Calculated properties

## baddeleyite-type hafnium(IV) oxide, Ba–Ba defect pair (Ba(Hf)–Ba(Hf)), charge -1, spin 1/2, about C1 symmetry, nucleus: Hf with 7 O at 2.01 to 2.28 Å, 2.01 Å from the atom with the most spin
r2SCAN on HSE06 geometries results
remark: this charge is never the stable one
spin density integrated over the atom's Voronoi cell: -0.017 electrons

## luzonite-type Ga₀.₇₅Al₀.₂₅As, Al-site Nb (Nb(Al)), alloy with ordered site occupancies
r2SCAN with HSE06 band edges results
lowest value of q among the stable charge states: 0.00 e

## vapor-phase conversion of SnCl₄ and GeH₃ into SnCl₃ and GeH₃Cl by an abstraction mechanism
CCSD(T)//ωB97X-D3(BJ) results
enthalpy change from reactants to products at 298 K: -51.6 kJ/mol

## amorphous SiO₂ surface at a coverage of 4.1 OH per nm², surface O atom (bonded to Si, and to Zn of the adsorbate; 0.5 Å below the adsorbate-free surface's top heavy atom; one of 2 alike) beside the adsorbed product of the step O-H* + O-ZnMe* → (O)2Zn* + CH4 (earlier: ZnMe2 binds at O-H and loses Me as CH4), θ = 0.69 nm⁻²
r2SCAN+rVV10 results
remark: one small patch, and a learned potential made the glass; the surface is metastable, as it has a lower form; the product may have lower forms
d_O-Si: 1.59 angstrom
interatomic distance of the O-Zn bond (substrate to adsorbate): 1.80 angstrom

## hydroxylated alpha-Al₂O₃ (0001) carrying 15.3 × 10¹⁴ bridging OH/cm², band of the symmetric C-H stretch of CH3 bonded to Si (3 modes per cell) at the reacting site before the step O-SiMe3* + Al2Me6 → O-Al2Me5* + SiMe4 (earlier: SiMe3(NMe2) binds at O-H and loses NMe2 as HNMe2), 1.4 nm² surface cell
r2SCAN+rVV10 results
remark: such values missed their lab check in r2SCAN+rVV10
harmonic vibrational frequency of the band's lowest mode: 2993 cm-1
highest harmonic frequency in the band: 3003 cm-1

## F diffusion in tetragonal MoSi₂ from the subsurface toward the Si-terminated (112) facet, adsorbed fluorine at 9.7 atoms per nm² (8 per cell), only the most loosely bound atom below the surface, moving from its most favorable site between 2.15 and 4.3 Å deep to the most favorable one at most 2.15 Å deep
RPBE + harmonic transition-state theory on rescaled rev-vdW-DF2 geometries and vibrations results
remark: not checked against measurements; a whole plane shifted sideways, so it may depend on the slab's size; a lower route may have been missed
decadic logarithm of the 200 °C rate coefficient in s⁻¹: 7.4
decadic logarithm of the 300 °C rate coefficient in s⁻¹: 8.3
decadic logarithm of the 400 °C rate coefficient in s⁻¹: 9.0

## ordered Hf₀.₅Zr₀.₅O₂ (Pc), Al–Ta defect pair (Al(Zr)–Ta(Hf)), polar orthorhombic phase, Hf and Zr in alternate (001) planes, charge 0, atom: Ta with 7 O at 1.93 to 2.25 Å, part of the defect
r2SCAN ΔSCF results
remark: such values missed their lab check, which had only other elements; the frozen core may make Ta's shifts 10 to 20% too large
Ta 4f core-level binding energy shift relative to substitutional Ta on the Hf site in charge state +1: -0.34 eV
initial-state contribution to the Ta 4f core-level shift relative to substitutional Ta on the Hf site in charge state +1: -0.35 eV
core-hole screening contribution to the Ta 4f binding-energy shift with respect to substitutional Ta_Hf with charge +1: 0.01 eV

## CH₃ adsorbed on the Rh(111) surface with 1.9 preadsorbed EtCp ligands per nm², supercell area of 1.57 nm²
r2SCAN+rVV10//rev-vdW-DF2 results
remark: the same calculation in rev-vdW-DF2 missed its lab check on clean surfaces; the slab's lower magnetic state isn't used
chemisorption or physisorption energy (negative if bound): -1.92 eV

## reaction Ni(NO)* → Ni* + NO* on Al-terminated Ni₂Al₃(101̄1)
harmonic transition-state theory on optB88-vdW//rev-vdW-DF2 results
remark: the same calculation in rev-vdW-DF2 missed its lab check on barriers
log₁₀(k_−1/s⁻¹), reverse step, per site with θ = 1 for each reacting adsorbate, T = 300 °C: 1.4

## a Ga vacancy with added H near the interface of Al2O3 on GaN(0001), 0.8 Å into the GaN from interface 1, the Ga face, (0001), of GaN against Al2O3
HISS results
remark: one site in one model; the defect moves or rebonds away from this site; includes a wider rearrangement of the stack; not checked against measurements
E_bind of H (isolated-atom reference, positive = stable against loss of the atom), same charge +4 with and without the atom: 4.51 eV
E_bind of H (isolated-atom reference, positive = stable against loss of the atom), same charge +3 with and without the atom: 4.14 eV
E_bind of H (isolated-atom reference, positive = stable against loss of the atom), same charge +2 with and without the atom: 4.51 eV
E_bind of H (isolated-atom reference, positive = stable against loss of the atom), same charge +1 with and without the atom: 3.60 eV
energy released on binding a free H atom when EF lies at the top of the GaN valence band: 4.51 eV

## indium zinc oxide (amorphous, 5 In per 1 Zn), O atom (bonded to 3 In; 3.62 Å from the defect) at an O vacancy (charge 0; the missing O was bonded to 4 In; nearest metals In at 1.9 Å, In at 2.3 Å, In at 2.5 Å, In at 2.7 Å and Zn at 3.1 Å)
DFT (r2SCAN) results
remark: such values missed their lab check; a learned potential made the glass; it may ionize in a larger cell
¹⁷O NMR quadrupolar coupling parameter C_Q: 4.92 MHz
quadrupole asymmetry parameter η: 0.72

## amorphous In-Ga-Zn oxide (In:Ga:Zn = 1:4:1), Ga atom (bonded to 4 O; 3.65 Å from the defect) at an O vacancy (charge 0; the missing O was bonded to 3 Ga and 1 Zn; nearest metals Ga at 1.4 Å, Ga at 1.8 Å, Ga at 2.4 Å, Zn at 2.5 Å and Ga at 3.7 Å)
LAK on r2SCAN geometries results
remark: such values missed their lab check; a learned potential made the glass; the sign means little, as η is near 1
quadrupole interaction constant C_Q of the ⁷¹Ga nucleus: 10.5 MHz